DFT results

Formula	Space group	Case	Method	Calculated energy of the lowest unoccupied state relative to the highest occupied state [eV]
AgPS	Pnma	Te substituting for S, 1 in 8	DFT (PBEsol)	0.000